DFT results

According to r2SCAN, the Zr-Co compound ZrCo<sub>5</sub> (F-43m) has a net spin moment of 1.3 μB/atom.
According to r2SCAN+rVV10, Fe<sub>3</sub>Pt<sub>3</sub>Sb<sub>2</sub>As (P-6) has a net spin moment of 0.9 μB/atom.
At the r2SCAN+D3(BJ)+SOC level, 2H-VS<sub>2</sub> (P6<sub>3</sub>/mmc) shows a net spin moment of 0.3 μB/atom.
At the HSE06 level, TiVSeTe<sub>3</sub> (P3m1) shows a net spin moment of 0.2 μB/atom.
At the PBEsol level, the Ni-Tl compound Ni<sub>5</sub>Tl (Cmmm) shows a net spin moment of 0.2 μB/atom.
According to MGGAC, the barium cerium ruthenium oxide Ba<sub>2</sub>CeRuO<sub>6</sub> (Fm-3m) has a net spin moment of 0.2 μB/atom.
According to M06-SX, the cadmium lanthanum vanadium oxide CdLa<sub>2</sub>VO<sub>6</sub> (R-3) has a net spin moment of 0.1 μB/atom.
According to HSE06+D3(BJ), the vanadium cadmium iodide VCdI<sub>4</sub> (C2/m) has a net spin moment of 0.5 μB/atom.
According to HSE06, FeB-type MnB has a net spin moment of 1.6 μB/atom. As measured, it has a saturation moment per atom of 0.96 μB.
According to BLYP+U, the strontium ruthenium mercury oxide Sr<sub>2</sub>RuHgO<sub>6</sub> (C2/m) has a net spin moment of 0.2 μB/atom.
At the PBEsol level, AlAu₂Ce (Fm3̄m, no. 225) (in the unit cell of CeAu₂In) shows a net spin moment of 0.1 μB/atom.
At the HLE16 level, the rubidium vanadium manganese fluoride Rb<sub>2</sub>VMnF<sub>6</sub> (Fm-3m) shows a net spin moment of 0.2 μB/atom.
According to M08-HX, the zinc nickel oxide Zn<sub>5</sub>NiO<sub>6</sub> (C2/m) has a net spin moment of 0.2 μB/atom.
According to OFR2, the Pt-Ni-Co compound PtNi<sub>2</sub>Co<sub>3</sub> (P4/mmm) has a net spin moment of 1.2 μB/atom.
At the r2SCAN+rVV10 level, Ru2W3CN4 (P3m1) shows a net spin moment of 0.1 μB/atom.
At the r2SCAN+D3(BJ)+SOC level, 1T-VTe2 (P-3m1) shows a net spin moment of 0.4 μB/atom.